Computed values

LDA run on Hf2PtS4Te2 (P3m1) finished: density of states within about 0.2 eV of the Fermi energy = 0.199 states/eV per atom
MS-B86bl run on Mn₂Zn₃Al₃ (Pmmm) finished: density of states within about 0.2 eV of the Fermi energy = 0.331 states/eV per atom, spin polarisation near the Fermi level = -26.61 %, largest single-site spin moment (m_max) = 2.934 μ_B
SOGGA run on SrAu₄Bi₄ (I4/m) finished: density of states within about 0.2 eV of the Fermi energy = 0.359 states/eV per atom
SCAN run on Ti2Cr (I4/mmm), -1.5% biaxial strain in the (001) plane finished: density of states within about 0.2 eV of the Fermi energy = 1.554 states/eV per atom, mean Fermi velocity ⟨vF⟩ = 2.553 10⁵ m/s, E_strained − E_unstrained = 6.463 meV atom⁻¹, half-trace of the in-plane stress tensor (compression negative) = -4.423 GPa
PBEsol+SOC run on ScIrCoSi (F4̄3m) finished: density of states within about 0.2 eV of the Fermi energy = 0.328 states/eV per atom, largest single-site spin moment (m_max) = 0.930 μ_B, maximum absolute local orbital moment = 0.016 μ_B
AM05 run on Ca₂TlGaN₂ (P4mm) (remark: doubtful: the k-mesh, or the interpolation on it, may be too coarse) finished: density of states within about 0.2 eV of the Fermi energy = 0.135 states/eV per atom
PBEsol run on Fe₂Pd₂Ni₃ (C2/m), -0.8% biaxial strain in the (001) plane finished: density of states within about 0.2 eV of the Fermi energy = 0.956 states/eV per atom, spin polarisation near the Fermi level = -69.92 %, largest single-site spin moment (m_max) = 2.801 μ_B, E_strained − E_unstrained = 1.430 meV atom⁻¹, half-trace of the in-plane stress tensor (compression negative) = -2.308 GPa
PBEsol run on A15 Nb3Sn (Pm-3n) finished: density of states within about 0.2 eV of the Fermi energy = 1.488 states/eV per atom